First-principles data

InGaZnO4 in the amorphous state, O atom (bonded to 2 In, 1 Ga and 1 Zn; 3.63 Å from the defect) at interstitial H (charge +1; as a hydroxyl; nearest metals Zn at 2.5 Å, Ga at 2.5 Å, In at 2.6 Å, In at 3.4 Å and In at 3.4 Å); r²SCAN (remark: not checked against measurements; a learned potential made the glass; without the cell's charged background, about 0.2 eV higher per unit of positive charge; with the core hole its sign may differ); initial-state O 1s core-level binding energy shift relative to the O average in the defect-free film: 0.41 eV; defect-induced initial-state shift in the O 1s binding energy of the same atom: 0.03 eV